DFT results

| compound | system | theory | remark | apparent activation energy relative to the separated reactants [eV] |
|---|---|---|---|---|
| amorphous HfO₂ with 6.7×10¹⁴ OH/cm² | reaction Hf(NMe2)4 → HfC8H24N4(H)* (in which the surface's O-H bond parts, with what it took from the surface in brackets; Hf(NMe2)4 = tetrakis(dimethylamido)hafnium) at a full inhibitor layer of 1-hexyne (bound by BuCCH + OH* → C6H9* + H2O; 5.0 per nm²), less one molecule per cell,, surface cell area 1.19 nm² | rev-vdW-DF2//r2SCAN+rVV10 | not checked against measurements; from a constrained structure, not a true saddle; one patch of a glass that a learned potential made; the top may be a constrained point on the way into the layer | -0.23 |